- hydroxylated (001) surface of monoclinic HfO$_2$ with 7.6 bridging OH groups per nm², band of the O-H stretch of hydrogen-bonded OH bonded to two Hf (the lower in wavenumber of 2 such; one mode per cell) at the reacting site after the step O-H* + (O)2HfCl2* → (O)3HfCl* + HCl (earlier: HfCl4 binds at O-H and loses Cl as HCl, then the grafted group loses Cl as HCl to another O-H; one surface proton had also moved), 1.1 nm² cell: DFT (PBEsol) (remark: such values missed their lab check in r2SCAN+rVV10; the product may have lower forms) harmonic wavenumber 2546 cm⁻¹
- bare Mo(110), O atom (bonded to H and P; one of 2 alike) of intact adsorbed BuPO3H2, coverage 0.65 per nm²: PBEsol ΔSCF on r2SCAN+rVV10 geometries (remark: its lab check passed, but had no case like this) binding energy of the O 1s photoemission line (zero at the Fermi level, calibrated using one measured line) 533.18 eV
- amorphous InGaZnO_x (In/Ga/Zn molar ratio 5/1/6), O atom (bonded to 1 In and 3 Zn; 3.07 Å from the defect) (the higher in coupling of 2 such) at an O vacancy (charge 0; the missing O was bonded to 4 Zn; nearest metals Zn at 1.5 Å, Zn at 1.6 Å, Zn at 1.7 Å, Zn at 2.9 Å and Zn at 3.2 Å): LAK on r2SCAN geometries (remark: such values missed their lab check; a learned potential made the glass) NQCC C_Q for ¹⁷O 1.68 MHz
- GaInSeTe$_2$ monolayer (α-In$_2$Se$_3$ type, Te-Ga-Se-In-Te bottom to top), the polar form is the one with its fourfold metal below, in the reversed form with its fourfold metal above, on the polar form's lattice: HSE06 on r2SCAN+rVV10 geometries (remark: not checked against measurements; the reversed form is unstable) VBM with respect to the top-side vacuum level (at 0.32 of the way from Γ to M) -5.278 eV, conduction band edge at M with respect to the vacuum level above the slab -3.877 eV